DFT results

Calculations on trigonal BaRhBiO6 in P-31m with r²SCAN yield a cell volume per atom of 16.0 Å3/atom.